| crystal | space group | case | functional | remark | result |
|---|---|---|---|---|---|
| hexagonal Hg3Sr | P6_3/mmc | r2SCAN structure | LAK + Boltzmann transport with a constant mean free path | the same calculation in r2SCAN missed its lab check; a component's sign depends on the scattering that is assumed | ordinary weak-field Hall coefficient at 295 K (negative if electron-like) (field along a) -3.58 ×10⁻¹⁰ m³/C; ordinary weak-field Hall coefficient at 295 K (negative if electron-like) (field along c) 1.66 ×10⁻¹⁰ m³/C; ordinary weak-field Hall coefficient at 295 K (negative if electron-like) (averaged over directions) -1.83 ×10⁻¹⁰ m³/C |
| an O vacancy in amorphous In-Ga-Zn oxide (In:Ga:Zn = 5:1:6) | - | 162-atom sample no. 2 | r2SCAN + transition-state theory | a learned potential made the glass; not checked against measurements; corrected for the glass's own relaxation | log10 of the defect's diffusivity in cm²/s (at 300 °C, Fermi level at the conduction band minimum, with trapping at charge 0) -12.5; log10 of the defect's diffusivity in cm²/s (at 400 °C, Fermi level at the conduction band minimum, with trapping at charge 0) -10.6 |